DFT results

At the r2SCAN+rVV10 level, Ge on B's site in h-BN (P63/mmc) shows a distance from the Ge atom to its nearest neighbour, N (charge +1) of 1.74 Å, a displacement of the Ge atom from the lattice site (charge +1) of 0.93 Å, a distance from the Ge atom to its nearest neighbour, N (charge 0) of 1.80 Å, a displacement of the Ge atom from the lattice site (charge 0) of 0.76 Å, a distance from the Ge atom to its nearest neighbour, N (charge -1) of 1.89 Å and a displacement of the Ge atom from the lattice site (charge -1) of 0.79 Å.